When In3Ga4Sn2 in P-1 is calculated with r²SCAN, the PDOS(EF) of indium 5s orbitals per eV per atom of In is 0.11, the PDOS(EF) of indium 5p orbitals per eV per atom of In is 0.29, the PDOS(EF) of gallium 4s orbitals per eV per atom of Ga is 0.079, the PDOS(EF) of gallium 4p orbitals per eV per atom of Ga is 0.24, the PDOS(EF) of tin 5s orbitals per eV per atom of Sn is 0.081 and the PDOS(EF) of tin 5p orbitals per eV per atom of Sn is 0.33.

We ran r²SCAN on YSn3 in Cmcm and found that its V/N is 26.8 Å^3/atom.

When CaAu4Al8Si in I4/mmm is calculated with r²SCAN, the calcium electric field gradient (Vzz) is 2.05 ×10²¹ V/m², the asymmetry parameter of the electric field gradient at Ca is 0.00, the magnitude of the Ca quadrupole coupling constant is 2.02 MHz, the highest Ca NQR frequency is 0.433 MHz, the silicon electric field gradient (Vzz) is -1.07 ×10²¹ V/m² and the asymmetry parameter of the electric field gradient at Si is 0.00.

We ran r²SCAN on Ni2Ge3 in Pnma and found that its occupation n_3d per Ni atom is 8.9, its normalized first moment of the occupied Ni 3d projected density of states about EF is -2.47 eV, its occupation n_4s per Ge atom is 1.5, its normalized first moment of the occupied Ge 4s projected density of states about EF is -8.57 eV, its occupation n_4p per Ge atom is 2.7 and its normalized first moment of the occupied Ge 4p projected density of states about EF is -3.82 eV.

When ScHf2TiP4 in P2/m is calculated with r²SCAN, the elastic stiffness constant C44 is 111 GPa, the elastic stiffness constant C55 is 111 GPa, the elastic stiffness constant C66 is 84.7 GPa, the elastic stiffness constant C15 is -35.3 GPa, the elastic stiffness constant C25 is 35.5 GPa and the elastic stiffness constant C35 is -1.1 GPa.

We ran r²SCAN on Pd2Pt5Ga in Pbam and found that its Fermi-level density of states is 1.01 per eV per atom.

When C15H23NO in C2 is calculated with r2SCAN+rVV10, the Pugh ratio (K/G) is 1.85, the longitudinal elastic wave velocity (vl) is 3.89 km s⁻¹, the shear-wave speed cs is 2.18 km s⁻¹, the vm is 2.42 km s⁻¹, the TD is 356 K and the κph,min is 1.1 W m-1 K-1.

When Pd4Pt3Au in C2/m is calculated with r²SCAN, the μ_Au is 0.05 μ_B.

When C18H6Br2N2O2 in P21/c is calculated with r2SCAN+rVV10, the hole effective mass along a is 1.1 m_0 and the hole effective mass along the b axis is 2.5 m_0.

We ran r²SCAN on BaAgAuF6 in C2 and found that its density of states effective mass for electrons is 9.3 m_0, its Nc at 300 K is 7.1e+20 cm⁻³, its spacing of the two lowest CBs is 2.71 eV, its hole mass is 1.9 m_0, its m*_DOS,h is 2.8 m_0 and its effective DOS Nv (T = 300 K) is 1.2e+20 cm⁻³.

We ran r²SCAN on orthorhombic perovskite HoGaO3 and found that its elastic stiffness constant C44 is 99.1 GPa, its elastic stiffness constant C55 is 85.3 GPa and its elastic stiffness constant C66 is 134 GPa.

When Sc2PdAl in Fm-3m is calculated with r²SCAN, the unscreened Drude plasma energy is 4.99 eV, the lowest volume plasmon energy Ep is 12.87 eV, the solar absorptance αs (opaque) is 48 %, the T_lum (film thickness 10 nm) is 43 % and the ⟨ε2^inter⟩ (800–2500 nm) is 9.4.

When Sc3Pd12Zn in P4/mmm is calculated with r²SCAN, the nearest-neighbour Pd–Pd distance is 2.74 angstrom, the nearest-neighbour bond length d(Pd–Zn) is 2.74 angstrom and the nearest-neighbour bond length d(Sc–Pd) is 2.79 angstrom.

When the 237Np Mössbauer spectrum of LiTlNpBr5 in C2/c is calculated with r²SCAN, the Np isomer shift δ (vs. NpAl2) is 29 mm/s.

When NdTbCu2O2Se2 in P4mm is calculated with r²SCAN, the VB1–VB2 splitting is 0.00 eV.

We ran r2SCAN+rVV10 on AgRh2Te4 in Fd-3m and found that its σ_abs/V for a small spherical nanoparticle in water at λ = 400–700 nm is 16 μm²/μm³ and its σ_abs/V for a small spherical nanoparticle in water at λ = 700–1350 nm is 5.6 μm²/μm³.

We ran r²SCAN on Ag15In4Ga in P4/mmm and found that its occupation n_4s per Ga atom is 1.5, its normalized first moment of the occupied Ga 4s projected density of states about EF is -6.33 eV, its occupation n_4p per Ga atom is 2.5 and its normalized first moment of the occupied Ga 4p projected density of states about EF is -3.31 eV.

We ran r²SCAN on BaSrPdAu in Amm2 (remark: metallic, and in good metals electrons carry most of the heat) and found that its Pugh ratio (K/G) is 2.12, its longitudinal elastic wave velocity (vl) is 2.92 km s⁻¹, its shear-wave speed cs is 1.57 km s⁻¹, its vm is 1.76 km s⁻¹, its TD is 168 K and its κph,min is 0.35 W m-1 K-1.

When Ti4NiRh3 in P4/mmm is calculated with r²SCAN, the ε′(633 nm) is 0.48 and the optical dielectric constant (imaginary part, 633 nm) is 14.

We ran r²SCAN on BaAgInSn2 in I-4m2 and found that its L* (CIELAB colour) is 80, its CIELAB red-green coordinate a* is 1, its colour coordinate b* is 1 and its C* (CIELAB color) is 2.

When CaScSn in P4/nmm is calculated with r²SCAN, the modulus of rigidity (G) is 31.1 GPa, the E is 76.3 GPa, the Poisson ratio is 0.23, the volumetric mass density is 3.94 g/cm3, the bulk modulus −V(∂P/∂V) is 46.6 GPa and the universal elastic anisotropy index is 0.03.

We ran r2SCAN+rVV10 on RbTa2Se4 in C2/m and found that its total DOS at the Fermi energy calculated with SOC is 0.26 per eV per atom.

When NaTl2HoI6 in R3 is calculated with r2SCAN+rVV10, the electron mass m* in the basal (ab) plane is 2.5 m_0 and the electron effective mass along [001] is 1.2 m_0.

When Cd2ZnTe2Se in Cmc21 is calculated with r2SCAN+rVV10, the occupation n_4d per Cd atom is 10, the centroid of the occupied Cd 4d PDOS (E_VBM = 0) is -8.29 eV, the occupation n_3d per Zn atom is 10, the centroid of the occupied Zn 3d PDOS (E_VBM = 0) is -6.68 eV, the occupation n_5s per Te atom is 1.9 and the centroid of the occupied Te 5s PDOS (E_VBM = 0) is -10.81 eV.